## substrate-free ZrO2 film 8 cation layers thick, cut parallel to the (112) plane of the tetragonal P42/nmc crystal, both surfaces with 1 × (2 F in place of one O) per 37 Å² cell each, indexed to a 3.6 Å × 3.6 Å × 5.2 Å cell
one-shot HSE06 on r²SCAN+rVV10 orbitals and geometries results
remark: not checked against measurements; it may have no barrier to the lower form; only metastable; the k-mesh can miss a band edge
electron affinity from the bulk CBM, averaged over both surfaces: 3.73 eV

## freestanding (110)-oriented HfO2 thin film 8 cation layers thick, cut from the ferroelectric orthorhombic Pca2_1 phase, bulk P ∥ c, 2×1 cell, adsorbate-free
one-shot HSE06 on r²SCAN+rVV10 orbitals and geometries results
remark: not checked against measurements; the k-mesh can miss a band edge
electron affinity from the bulk CBM, averaged over both surfaces: 0.73 eV

## isolated slab with 6 metal-atom layers built from bulk P21/c Hf0.5Zr0.5O2 in the (001) orientation, alternating planes of hafnium and zirconium, uptake of 1 HF per 27 Å² cell on each face
r²SCAN+rVV10 results
remark: not checked against measurements; sensitive to the arrangement of H; the k-mesh can miss a band edge
electron affinity from the bulk band edge for the surface with the higher vacuum level: 3.56 eV
electron affinity (EA) based on the bulk conduction band edge, on the side where the vacuum level is lower: 3.45 eV